Calculated properties

formula; case; theory; remark; result
zincblende gallium antimonide; V_Sb, charge state +3; r2SCAN + T-matrix; "not checked against measurements; the defect's scattering is probably a little low; a charged defect's resonance can depend on the cell's size; a lower structure may have been missed; this charge state may not be the stable one"; frequency of the lowest phonon-scattering resonance, sharp or broad, determined from scattering phase shifts 2.6 THz
Ir thermal ALD on Ir(100) with Ir(CH2CHCH2)3 as the precursor and H2 as the co-reactant; doses: 10 Pa for 2 s then 100 Pa for 10 s, with 5 s purges; a mean-field microkinetic model on rev-vdW-DF2 (worse than guessing on published processes); "this model missed its lab check; the model has no sink for the precursor's carbon, so any that stays limits growth; no sign that the precursor is stable; the precursor may go on decomposing, so the real window may end far lower; the film may be impure"; upper bound of the ALD temperature window, 50–400 °C scan 400 °C